{"compound": "4H-silicon carbide", "system": "B replacing C, 4H polytype, quasi-cubic (k) C site, charge -1, no free-carrier scattering, averaged over directions", "method": "PBEsol (partly with r2SCAN force constants) + T-matrix and Boltzmann transport", "remark": "the same calculation in r2SCAN missed its lab check on dopants that give free carriers; the defect's scattering is probably a little low; the change in the bonds probably reaches beyond the atoms calculated", "n_defect for a 10% reduction in κL at room temperature [per cm³]": 1.2e+20}
{"compound": "dried a-SiO₂ with strained, exposed Si atoms and 1.4 free OH groups per nm²", "system": "surface Si atom (bonded to 4 O, and to S of the adsorbate; 1.5 Å below the adsorbate-free surface's top heavy atom) beside intact adsorbed BuSH, coverage 0.69 per nm²", "method": "HSE06 ΔSCF on r2SCAN+rVV10 geometries", "remark": "its lab check passed, but had no case like this; one small patch, and a learned potential made the glass; the surface is metastable, as it has a lower form", "EB(Si 2p3/2) (adsorbate-free surface E_vac = 0, calibrated to one experimental line) [eV]": 109.34, "Si 2p3/2 BE shift from the substrate signal [eV]": 0.49}